DFT results

| compound | symmetry | system | functional | defect formation energy at the valence band maximum (q = +1) [eV] | defect formation energy at the valence band maximum (q = 0) [eV] |
|---|---|---|---|---|---|
| BeCdSi2P4 | #82 | indium on the cadmium site (In(Cd)), in the growth that favours it most | r2SCAN with HSE06 band edges | -1.19 | 0.83 |